crystal  space group  system  functional  remark  surface formation energy [J/m²]
hexagonal Ir3Mo(10-10)  P63/mmc, hexagonal  9.5 Å film  HSE06  doubtful: it includes the strain energy of another functional's geometry  3.18
tetragonal CdBaAsF(1 0 0)  P4/nmm, tetragonal  10.9 Å film  WC  doubtful: it includes the strain energy of another functional's geometry  0.76
tetragonal Ga3IrCa(1 0 0)  I4mm, tetragonal  6.3 Å film  r²SCAN  doubtful: the cell's symmetry or starting geometry may have kept it from a lower structure  1.07
trigonal Rh2Sc3(0001)  P-3m1, trigonal  16.6 Å film  r2SCAN+rVV10  doubtful: it includes the strain energy of another functional's geometry  1.19
tetragonal Pt2Sc2Mg(1 0 0)  P4/mbm, tetragonal  7.5 Å film  TM  -  1.78
cubic ZnNiY2(1 1 0)  Fm-3m, cubic  7.3 Å film  LDA  doubtful: it includes the strain energy of another functional's geometry  1.46
orthorhombic ZnSiO3 (zinc metasilicate)  Pnc2, orthorhombic  (0 1 0) face, 3.6 Å film  r2SCAN+D3(BJ)-ATM  -  1.34
tetragonal AgBO2 (silver metaborate)  I-42d, tetragonal  (1 1 0) face, 11.5 Å film  revTPSS  doubtful: it includes the strain energy of another functional's geometry  0.39
orthorhombic PtSnO4(1 0 0)  Cmmm, orthorhombic  9.8 Å film  SevenNet-0 (machine-learned potential)  -  0.88
rhombohedral Cd5SSeTe3(11-20)  R3m, rhombohedral  6.7 Å film  PBEsol  -  0.29
TaNbMo2  Cmm2  (010) surface, 4.6 Å film  rev-vdW-DF2  doubtful: it includes the strain energy of another functional's geometry  2.80
rhombohedral BaTiF6 (barium hexafluorotitanate)  R-3m, rhombohedral  (11-20) face, 7.4 Å film  PBEsol  -  0.16